First-principles data

At the LDA (VWN) level, molybdenum titanium silicide (MoTi2Si6) [No. 164] (external pressure of 5 GPa) shows a density of states within about 0.2 eV of the Fermi level of 0.380 states/eV per atom. According to PBE, ZrTlAlAs2 [P-4m2] (on the lattice of TiTlAlAs2) has a density of states within about 0.2 eV of the Fermi level of 0.662 states/eV per atom. At the PBEsol level, a sheet of CoSb2Te4 (+1.5% biaxial strain in its plane) shows a density of states within about 0.2 eV of the Fermi level of 0.568 states/eV per atom, a spin polarisation near the Fermi level of 51.76 % and a largest spin moment on one atom of 0.960 μB. At the PW91 level, ThCr2Si2-type BaRh2As2 [No. 139] (+1% axial strain in the [100] direction) shows a density of states within about 0.2 eV of the Fermi level of 0.773 states/eV per atom, an energy relative to the unstrained cell of 0.782 meV/atom and a uniaxial stress, positive in tension of 0.922 GPa. At the PBEsol level, RuCoGeSi [P4mm] (on the lattice of RuIrGeSi) shows a density of states within about 0.2 eV of the Fermi level of 0.515 states/eV per atom, a spin polarisation near the Fermi level of -22.39 %, a largest spin moment on one atom of 0.667 μB, a Drude plasma energy (mean over directions) of 3.932 eV, a Drude plasma energy (in the basal plane) of 4.115 eV and a Drude plasma energy (along c) of 3.537 eV. At the r2SCAN level, Mn3NiP [P4/mmm] (remark: not the ground state) shows a density of states within about 0.2 eV of the Fermi level of 0.514 states/eV per atom, a spin polarisation near the Fermi level of -34.37 % and a largest spin moment on one atom of 3.910 μB. According to LDA, the Ta-W-Co-Cu compound TaWCo3Cu [No. 160] (+0.5% biaxial strain parallel to (0001)) has a density of states within about 0.2 eV of the Fermi level of 1.314 states/eV per atom, an energy relative to the unstrained cell of 0.946 meV/atom and a mean in-plane stress, positive in tension of 2.605 GPa. According to AM05, hafnium niobium nitride (Hf3NbN4) [No. 221] has a density of states within about 0.2 eV of the Fermi level of 0.396 states/eV per atom. According to optB88-vdW, tantalum niobium nitride (Ta3Nb2N5) [No. 38] (+1% biaxial (001) strain at constant perpendicular cell length) has a density of states within about 0.2 eV of the Fermi level of 0.058 states/eV per atom. According to SCAN, cesium titanium phosphide (CsTi2P2) [No. 139] has a density of states within about 0.2 eV of the Fermi level of 0.550 states/eV per atom. At the SCAN level, Pt2Ni2GeSi3 [No. 6] shows a density of states within about 0.2 eV of the Fermi level of 0.333 states/eV per atom. At the LAK level, the Fe-Pt-Pd-Ni compound FePtPdNi [No. 65] shows a density of states within about 0.2 eV of the Fermi level of 0.690 states/eV per atom, a spin polarisation near the Fermi level of -57.06 % and a largest spin moment on one atom of 3.364 μB. According to r2SCAN, Hg2TeS [Fmmm] has a density of states within about 0.2 eV of the Fermi level of 0.457 states/eV per atom. At the PBE level, praseodymium nitride (PrN2) [No. 225] (external pressure of 6 GPa) shows a density of states within about 0.2 eV of the Fermi level of 1.391 states/eV per atom. According to r2SCAN, copper monoxide [No. 131] (+4.5% [110]/[001] shear strain) has a density of states within about 0.2 eV of the Fermi level of 0.552 states/eV per atom, a mean Fermi velocity of 2.960 10⁵ m/s, an energy relative to the unstrained cell of 0.690 meV/atom and a shear stress of 0.471 GPa. At the PBE level, the Ta-Nb-Ru compound Ta3Nb2Ru5 [No. 10] shows a density of states within about 0.2 eV of the Fermi level of 0.609 states/eV per atom.